{"formula": "Ta2O5", "sg": "Pbam", "xc": "TPSS", "remark": "doubtful: it includes the strain energy of another functional's geometry", "energy relative to the Pmmn phase [meV atom⁻¹]": 78.81}
{"formula": "Hg2STe", "sg": "R-3m", "xc": "MACE-MPA-0 (machine-learned potential)", "energy relative to the Pmmn phase [meV atom⁻¹]": 12.00}